First-principles data

We ran r2SCAN on Hf3TiO8 (P-1) and found that its atomic volume is 11.1 Å³ per atom.